NaZnAs (space group P4/nmm), +0.75% biaxial strain in the (001) plane
functional: DFT (r2SCAN)
volume: 20 Å³ per atom

SiP, 2D form, on the lattice of GeP
functional: DFT-PBE
computed smallest direct gap: 1.679 eV